Formula, System, Theory, Remark, "E_ads − E_ads(clean surface), positive if weaker [eV]"
NH₃ adsorbed on the Mo(110) surface precovered with 1.7 × 10^14 C₆H₆/cm², 1.75 nm² of surface per periodic cell, RPBE//rev-vdW-DF2, the same calculation in rev-vdW-DF2 missed its lab check on clean surfaces; the clean surface's cell may differ in width, 0.47
H₂ on the (0001) surface of ruthenium precovered with 5.9 iodine atoms per nm², 1.02 nm² of surface per periodic cell, optB88-vdW//rev-vdW-DF2, the same calculation in rev-vdW-DF2 missed its lab check on clean surfaces; it may split as it lands, 0.02
NiCp adsorbed on Al/Ni-terminated NiAl(110) precovered with 1.8 Ni(Cp) per nm², 1.64 nm² of surface per periodic cell, optB88-vdW//rev-vdW-DF2, the same calculation in rev-vdW-DF2 missed its lab check on clean surfaces; the clean surface's cell may differ in width, 0.05
atomic H adsorbed on Ir(111) precovered with 1.9 (MeCp) per nm², 1.61 nm² of surface per periodic cell, r²SCAN+rVV10//rev-vdW-DF2, the same calculation in rev-vdW-DF2 missed its lab check on clean surfaces; the clean surface's cell may differ in width, 0.07
H₂ on the (111) surface of rhodium precovered with 6.0 iodine atoms per nm², 1.01 nm² of surface per periodic cell, optB88-vdW//rev-vdW-DF2, the same calculation in rev-vdW-DF2 missed its lab check on clean surfaces; it may split as it lands, 0.18
Ni(CH2CHCH2)Cp adsorbed on Ni/Si-terminated NiSi(111) precovered with 13.0 Si per nm², 1.16 nm² of surface per periodic cell, r²SCAN+rVV10//rev-vdW-DF2, the same calculation in rev-vdW-DF2 missed its lab check on clean surfaces; it binds differently on the clean surface, 1.55